Computed values

Compound  Symmetry  Case  Theory  Remark  Result
Ti₆InBi  Amm2  -  HISS  -  near-Fermi-level density of states (DOS, window half-width ≈ 0.4 eV) 0.820 states/eV per atom
LaY₂In₆  P6/mmm  -  PBEsol  -  near-Fermi-level density of states (DOS, window half-width ≈ 0.4 eV) 0.496 states/eV per atom
Mn₂Ag₁₃Bi₆O₁₈  R3m  closely spaced impurity pair  r2SCAN  -  near-Fermi-level density of states (DOS, window half-width ≈ 0.4 eV) 0.157 states/eV per atom; spin polarisation in the vicinity of the Fermi level 22.94 %; net μ_spin per cell 5.127 Bohr magnetons; maximum local spin moment 2.400 Bohr magnetons
CuRh₂Sn₂  Pmma  Snᵢ[0] center, simulation box of 30 atoms  HSE06  -  near-Fermi-level density of states (DOS, window half-width ≈ 0.4 eV) 0.309 states/eV per atom
HfTi3Si4  Pmc21  neutral Si vacancy (next to 2 Hf, 2 Si and 5 Ti), 32-atom cell  r2SCAN  -  near-Fermi-level density of states (DOS, window half-width ≈ 0.4 eV) 0.500 states/eV per atom
Zr5Ti3Co2Ag6  I4mm  -  PBEsol  -  near-Fermi-level density of states (DOS, window half-width ≈ 0.4 eV) 1.090 states/eV per atom; spin polarisation in the vicinity of the Fermi level 3.47 %; maximum local spin moment 0.641 Bohr magnetons; mixing enthalpy with respect to P4/mmm Ti₄CoAg₃ and P4/mmm Zr₄CoAg₃ 4.215 meV/atom
Y4Pd2Ag  R-3m  In substituting for Pd, 1 in 8  r2SCAN  -  near-Fermi-level density of states (DOS, window half-width ≈ 0.4 eV) 0.723 states/eV per atom
ZrTaSe₂Te₂  P-3m1  Teᵢ[0] center, simulation box of 24 atoms  rVV10  -  near-Fermi-level density of states (DOS, window half-width ≈ 0.4 eV) 0.463 states/eV per atom
CoNiCu  P4mm  v_Co[0] center (next to 4 Co and 8 Cu), simulation box of 54 atoms  PBEsol  -  near-Fermi-level density of states (DOS, window half-width ≈ 0.4 eV) 1.158 states/eV per atom; spin polarisation in the vicinity of the Fermi level -58.98 %; net μ_spin per cell 37.91 Bohr magnetons; maximum local spin moment 1.729 Bohr magnetons
RhNiP  P4/nmm  Au_Ni center, 1-in-8 replacement  r2SCAN+rVV10  -  near-Fermi-level density of states (DOS, window half-width ≈ 0.4 eV) 0.232 states/eV per atom
Mn₄AlSnC₂  P-6m2  v_Al[0] center, simulation box of 32 atoms  BLYP  not the ground state  near-Fermi-level density of states (DOS, window half-width ≈ 0.4 eV) 0.671 states/eV per atom; spin polarisation in the vicinity of the Fermi level -37.04 %; maximum local spin moment 2.481 Bohr magnetons
Sc₃Pt₂Au  P4/mmm  -  r2SCAN+SOC  -  near-Fermi-level density of states (DOS, window half-width ≈ 0.4 eV) 0.560 states/eV per atom
WAl5  P6322  Si substituting for W, 1 in 8  HSE06  -  near-Fermi-level density of states (DOS, window half-width ≈ 0.4 eV) 0.253 states/eV per atom
Nb₄W₃  P1  W_Nb[0] center (site 2 of 4), simulation box of 35 atoms  HSE06  -  near-Fermi-level density of states (DOS, window half-width ≈ 0.4 eV) 0.657 states/eV per atom
La2Pt4Ga3Al  P-4m2  neutral Pt vacancy (site 2 of 3), 30-atom cell  SOGGA  -  near-Fermi-level density of states (DOS, window half-width ≈ 0.4 eV) 0.641 states/eV per atom
Pd₃Au₄AgSn₈  P-3m1  Ag_Au[0] center (next to 2 Pd and 6 Sn), simulation box of 48 atoms  r2SCAN  -  near-Fermi-level density of states (DOS, window half-width ≈ 0.4 eV) 0.349 states/eV per atom